DFT results

Formula & Space group & System & Theory & Adsorption energy of CH3 by r2SCAN [eV] \\
\hline
CoCu2Ga7 & P4/mnc & (100) surface, slab: large & r²SCAN & 0.52 \\